{"formula": "Sn3AgPd12", "sg": "P4/mmm", "case": "Bi dopant on a Sn site (site 1 of 2), 1 of 6 replaced", "xc": "HSEsol", "DOS within ~0.4 eV of E_F [states/eV per atom]": 0.442}
{"formula": "Sn2AuSb", "sg": "R-3m", "case": "neutral interstitial H, 28-atom supercell", "xc": "HSE06", "DOS within ~0.4 eV of E_F [states/eV per atom]": 0.360}
{"formula": "AgPt9Ta2", "sg": "P4/mmm", "xc": "r²SCAN", "DOS within ~0.4 eV of E_F [states/eV per atom]": 0.400}
{"formula": "GaCo3Ti2", "sg": "P-3m1", "xc": "r²SCAN", "DOS within ~0.4 eV of E_F [states/eV per atom]": 0.357, "spin polarisation of the electronic states near the Fermi level [%]": 76.62, "largest on-site spin moment [Bohr magnetons]": 1.223}
{"formula": "Au7K4Ge2", "sg": "R-3m", "xc": "BLYP", "DOS within ~0.4 eV of E_F [states/eV per atom]": 0.235}
{"formula": "SrCaSi4", "sg": "I-4m2", "case": "Na substituting for Ca, 1 in 5", "xc": "OFR2", "DOS within ~0.4 eV of E_F [states/eV per atom]": 0.312}
{"formula": "δ′-dititanium nitride", "case": "Sr dopant on a Ti site, 1 of 20 replaced", "xc": "r²SCAN", "DOS within ~0.4 eV of E_F [states/eV per atom]": 0.534}
{"formula": "RhCu3Ga3", "sg": "P63/m", "xc": "GGA-PBEsol", "DOS within ~0.4 eV of E_F [states/eV per atom]": 0.361, "arithmetic mean of the Voigt and Reuss shear moduli [GPa]": 34.50, "Hill-averaged Young's modulus [GPa]": 96.22, "elastic stiffness coefficient c11 [GPa]": 170.7, "elastic stiffness coefficient c12 [GPa]": 140.1, "elastic stiffness coefficient c13 [GPa]": 124.6}
{"formula": "AlPt5", "sg": "Cmmm", "case": "Ni dopant on a Pt site (site 1 of 3), 1 of 30 replaced", "xc": "r2SCAN+rVV10", "DOS within ~0.4 eV of E_F [states/eV per atom]": 0.654, "spin polarisation of the electronic states near the Fermi level [%]": -4.73, "total spin moment m_s of the cell [Bohr magnetons]": 2.075, "largest on-site spin moment [Bohr magnetons]": 0.947}
{"formula": "C15 Co2Nb", "case": "vanadium dopant on a Co site, 1 of 16 replaced", "xc": "BEEF-vdW", "remark": "doubtful: the average over energy may be far from the value at the Fermi level itself, and can even change the other way", "DOS within ~0.4 eV of E_F [states/eV per atom]": 1.531}
{"formula": "Hf4SnC2Bi", "sg": "P-6m2", "case": "neutral Bi-on-Hf antisite (site 1 of 2), 32-atom cell", "xc": "HSE06", "DOS within ~0.4 eV of E_F [states/eV per atom]": 0.332}
{"formula": "Nb4Ta3N7", "sg": "Amm2", "case": "Hf dopant on a Nb site (site 4 of 4), 25% Hf doping", "xc": "HSE06", "DOS within ~0.4 eV of E_F [states/eV per atom]": 0.169}